First-principles data

At the PBEsol level, the solute Au on the (100) surface of Cu (Fm-3m) (unreconstructed, with the step along [011], on the vicinal (9 -1 1) surface with terraces 11.4 Å wide, one Au per 7.6 Å of step, with Au in place of a top-layer Cu atom in the terrace's middle) shows a Δz above the unrelaxed top layer of the terrace of 0.18 Å and a closest Au-Cu contact of 2.58 Å.